Computed values

crystal  case  functional  remark  result
Hf in place of one Si atom in the top plane of the Si-terminated CoSi2(111) surface  -  BEEF-vdW on rescaled rev-vdW-DF2 geometries  the same calculation in rev-vdW-DF2 missed its lab check on pure metals; the thin clean slab is slightly more stable with its upper planes slid  substitution energy (Hf taken from solid Hf, Si returned to solid Si) 0.31 eV; segregation energy (from the like site 6.1 Å deep, negative if this site is favored) -0.14 eV
one Pt atom filling a single Ru vacancy in the uppermost plane of the Al/Ru-terminated RuAl (110) facet  -  RPBE on rescaled rev-vdW-DF2 geometries  the same calculation in rev-vdW-DF2 missed its lab check on pure metals  substitution energy (Pt taken from solid Pt, Ru returned to solid Ru) -1.65 eV; segregation energy (from the like site 4.2 Å deep, negative if this site is favored) -0.37 eV
B in place of one Al atom 5.4 Å below the Al-terminated Al3Ti(110) surface  -  rev-vdW-DF2  this method missed its lab check on pure metals  substitution energy (B taken from gaseous BH3 minus 3/2 H2, Al returned to solid Al) 0.88 eV
In_W defect 4.4 Å below the W(110) surface  -  RPBE on rescaled rev-vdW-DF2 geometries  the same calculation in rev-vdW-DF2 missed its lab check on pure metals  substitution energy (In taken from gaseous InH3 minus 3/2 H2, W returned to solid W) 0.34 eV
As in place of one Ti atom 0.2 Å below the TiN(100) surface  As moves off-site on relaxation  rev-vdW-DF2  this method missed its lab check on pure metals; run without spin, though it may be magnetic  substitution energy (As taken from gaseous AsH3 minus 3/2 H2, Ti returned to solid Ti) 3.54 eV; segregation energy (from the like site 4.2 Å deep, negative if this site is favored) -2.45 eV
P in place of one Si atom 5.4 Å below the Si-terminated C49-TiSi2(021) surface  axes a < c < b  RPBE on rescaled rev-vdW-DF2 geometries  the same calculation in rev-vdW-DF2 missed its lab check on pure metals; the real surface would probably be partly covered by its own adatoms  substitution energy (P taken from gaseous PH3 minus 3/2 H2, Si returned to solid Si) -0.10 eV
one Pt atom filling a single Co vacancy 2.1 Å beneath the Al/Co-terminated (110) facet of CoAl  -  rev-vdW-DF2  this method missed its lab check on pure metals  substitution energy (Pt taken from solid Pt, Co returned to ferromagnetic solid Co) -0.81 eV; segregation energy (from the like site 4.1 Å deep, negative if this site is favored) -0.26 eV
substitutional Mo at the Si site 4.2 Å below the Ru/Si-terminated CsCl-type RuSi(110) surface  -  rev-vdW-DF2  this method missed its lab check on pure metals  substitution energy (Mo taken from solid Mo, Si returned to solid Si) 2.13 eV
Ga_W in a-WN  mean across local environments, one per site  r²SCAN  not checked against measurements; a learned potential made the glass  substitution energy (against bulk Ga and bulk W) 1.03 eV
single Al-for-Co substitution 0.9 Å under the mixed Co–Si termination of CoSi(100)  Al moves off-site on relaxation  r²SCAN+rVV10 on rescaled rev-vdW-DF2 geometries  the same calculation in rev-vdW-DF2 missed its lab check on pure metals; the slab may have a lower magnetic state; the clean slab may be magnetic  substitution energy (Al taken from solid Al, Co returned to ferromagnetic solid Co) 0.57 eV
Zn substituting for one Mo atom at a depth of 1.7 Å in Si-terminated hexagonal MoSi₂(101̄1)  Zn moves off-site on relaxation  RPBE on rescaled rev-vdW-DF2 geometries  the same calculation in rev-vdW-DF2 missed its lab check on pure metals  substitution energy (Zn taken from solid Zn, Mo returned to solid Mo) 1.88 eV; segregation energy (from the like site 4.6 Å deep, negative if this site is favored) -1.45 eV
one N atom filling a single Si vacancy in the uppermost plane of the Ni/Si-terminated NiSi (010) facet  unit cell with b < a < c, N leaves the site during geometry optimization  r²SCAN+rVV10 on rescaled rev-vdW-DF2 geometries  the same calculation in rev-vdW-DF2 missed its lab check on pure metals; a host atom moved far off its site; metastable, as a structure with a displaced host atom lies lower  substitution energy (N taken from gaseous NH3 minus 3/2 H2, Si returned to solid Si) 2.10 eV; segregation energy (from the like site 5.0 Å deep, negative if this site is favored) -1.83 eV
Ir(100) with one top-layer Ir atom replaced by O  O moves off-site on relaxation  RPBE on rescaled rev-vdW-DF2 geometries  the same calculation in rev-vdW-DF2 missed its lab check on pure metals; the real surface reconstructs, unlike this one; metastable, as the impurity lies lower away from the site  substitution energy (O taken from gaseous H2O minus H2, Ir returned to solid Ir) 1.27 eV; segregation energy (from the like site 3.8 Å deep, negative if this site is favored) -3.31 eV
Hf_Ru defect 4.2 Å below the Ru(0001) surface  -  BEEF-vdW on rescaled rev-vdW-DF2 geometries  the same calculation in rev-vdW-DF2 missed its lab check on pure metals  substitution energy (Hf taken from solid Hf, Ru returned to solid Ru) -0.61 eV
S_Mo defect 4.6 Å below the Mo(100) surface  -  rev-vdW-DF2  this method missed its lab check on pure metals  substitution energy (S taken from gaseous H2S minus H2, Mo returned to solid Mo) 1.47 eV
substitutional P (Si site, 1.4 Å deep) in Si-terminated RhSi(011) (MnP prototype)  c > a > b cell setting  RPBE on rescaled rev-vdW-DF2 geometries  the same calculation in rev-vdW-DF2 missed its lab check on pure metals  substitution energy (P taken from gaseous PH3 minus 3/2 H2, Si returned to solid Si) 0.17 eV; segregation energy (from the like site 4.2 Å deep, negative if this site is favored) -0.16 eV
Rh(111) with one top-layer Rh atom replaced by Ta  -  RPBE on rescaled rev-vdW-DF2 geometries  the same calculation in rev-vdW-DF2 missed its lab check on pure metals  substitution energy (Ta taken from solid Ta, Rh returned to solid Rh) -1.69 eV; segregation energy (from the like site 4.3 Å deep, negative if this site is favored) 0.38 eV
substitutional Ni on one Si site 2.7 Å below the Si-terminated IrSi(011) surface  c > a > b cell setting  BEEF-vdW on rescaled rev-vdW-DF2 geometries  the same calculation in rev-vdW-DF2 missed its lab check on pure metals  substitution energy (Ni taken from ferromagnetic solid Ni, Si returned to solid Si) 2.72 eV; segregation energy (from the like site 4.5 Å deep, negative if this site is favored) 0.09 eV
B_Ta defect 2.2 Å below the Ta(110) surface  -  r²SCAN+rVV10 on rescaled rev-vdW-DF2 geometries  the same calculation in rev-vdW-DF2 missed its lab check on pure metals; a host atom moved far off its site  substitution energy (B taken from gaseous BH3 minus 3/2 H2, Ta returned to solid Ta) 0.08 eV; segregation energy (from the like site 4.6 Å deep, negative if this site is favored) -0.69 eV
Hf in place of one Pd atom 2.3 Å below the Pd(111) surface  -  r²SCAN+rVV10 on rescaled rev-vdW-DF2 geometries  the same calculation in rev-vdW-DF2 missed its lab check on pure metals  substitution energy (Hf taken from solid Hf, Pd returned to solid Pd) -4.70 eV; segregation energy (from the like site 4.5 Å deep, negative if this site is favored) -0.34 eV
Ru_Cu defect 3.6 Å below the Cu(100) surface  -  RPBE on rescaled rev-vdW-DF2 geometries  the same calculation in rev-vdW-DF2 missed its lab check on pure metals  substitution energy (Ru taken from solid Ru, Cu returned to solid Cu) 0.97 eV; segregation energy (from the like site 5.4 Å deep, negative if this site is favored) 0.03 eV
substitutional Ru on one Al site 5.3 Å below the Al-terminated Al₃Ta(110) surface  -  RPBE on rescaled rev-vdW-DF2 geometries  the same calculation in rev-vdW-DF2 missed its lab check on pure metals  substitution energy (Ru taken from solid Ru, Al returned to solid Al) 0.64 eV
one fluorine atom replacing a host atom 1.9 Å beneath the (0001) face of ferromagnetic cobalt  -  r²SCAN+rVV10 on rescaled rev-vdW-DF2 geometries  the same calculation in rev-vdW-DF2 missed its lab check on pure metals  substitution energy (F taken from gaseous HF minus ½ H2, Co returned to ferromagnetic solid Co) 3.00 eV; segregation energy (from the like site 4.0 Å deep, negative if this site is favored) 0.08 eV
Si-terminated NbSi₂(101̄2) slab with one In atom substituted for Si in its uppermost atomic plane  -  rev-vdW-DF2  this method missed its lab check on pure metals  substitution energy (In taken from gaseous InH3 minus 3/2 H2, Si returned to solid Si) -1.59 eV; segregation energy (from the like site 4.1 Å deep, negative if this site is favored) -1.35 eV